formula, symmetry, system, expt., theory, remark, result
MgSiPAs, I212121, -, -, PBEsol, doubtful, static dielectric constant 12
ScInN2, R-3m, (0001)-plane biaxial strain: +1.6%, -, rSCAN, -, theoretical band gap 2.3 eV
Hf2SnS3Se3, P3m1, (0001)-plane biaxial strain: -1.5%, -, rVV10, without LO-TO splitting, highest zone-center phonon 334 cm⁻¹
Na3Sr3P2Sb, P-62m, -, -, PET-OMat-S (machine-learned potential), -, volume 28 Å³ per atom
Ti3NbIn2, P4/mmm, at 10 GPa, -, HSE06, without LO-TO splitting, highest zone-center phonon 289 cm⁻¹
WPtAgAl, F-43m, -, -, PBEsol, -, formation energy 0.2 eV per atom
Hf3TaO, Pm-3m, uniaxial strain ∥ [110]: +4.5%, -, PBEsol, without LO-TO splitting, highest zone-center phonon 546 cm⁻¹
Y3NbO7, Cmcm, -, -, r2SCAN, -, theoretical band gap 3.3 eV
AgHg2InSe2S2, Fmm2, -, -, HSE06, -, energy of mixing from AgHg2InS4 and AgHg2InSe4 in the I-42m structure 4.599 meV/atom
AgCd2TlSe4, I-42m, -, -, PBEsol, -, shear modulus (Hill average) 13.81 GPa; Young's modulus (Hill average) 37.97 GPa; elastic constant C11 60.89 GPa; elastic constant C12 45.98 GPa; elastic constant C13 45.25 GPa; elastic constant C33 60.62 GPa
K2Ag2TiS4, C222, -, -, r2SCAN, -, static dielectric constant 12
La2C2N4ClF, Pm, -, -, PBEsol, -, static dielectric constant 14
Pt4Ni, I4/m, -, -, MS-B86bl, -, magnetic moment 0.3 μB per atom
GaIn3As4, P2/m, at 6 GPa, -, r2SCAN, -, longest distance from Ga to its first shell of neighbours 2.685 Å; change in volume -6.891 %
CaZn5O6, P31m, -, -, LMBJ, -, electron effective mass 0.39 electron masses
CsKTiF6, P312, -, -, PET-MAD-S 1.6 (machine-learned potential), -, volume 22 Å³ per atom
Fr2CsH3, I4/mmm, -, -, PBEsol, -, elastic constant C13 1.63 GPa; elastic constant C33 26.67 GPa; elastic constant C44 5.34 GPa; Poisson's ratio (Hill average) 0.197; longitudinal speed of sound in a polycrystal 1.981 km/s; transverse speed of sound in a polycrystal 1.218 km/s
Hf2N2Se, P63/mmc, -, -, PET-OMat-S (machine-learned potential), -, volume 15 Å³ per atom
cubic BaMoO3, -, -, -, LDA, -, volume 13 Å³ per atom
Be2Si2PBi3, C2, -, -, HSE06, -, electron effective mass 0.34 electron masses
NiCo, Pm-3m, -, "NiCo (Fm-3m): saturation moment per atom 1.2 μB (extrapolated to 0 K and infinite field, magnetic induction)", AM05, -, magnetic moment 1.1 μB per atom
Ag4SnSb, P4mm, -, -, PBEsol, -, lowest optical phonon at the zone centre (negative if imaginary) 49.35 cm⁻¹; resistivity from phonons at 300 K (in the basal plane) 11.67 μΩ cm; resistivity from phonons at 300 K (along c) 16.95 μΩ cm; electron-phonon coupling constant λ 0.400; electrons' mean free path at 300 K 10.81 nm
Pd3In, Pm-3m, (111)-plane biaxial strain: -0.75%, -, r2SCAN, -, theoretical band gap 0.0 eV
MgZn2O3, P3m1, at p = 5 GPa, -, rigid-ion Morse (force field), -, volume 11 Å³ per atom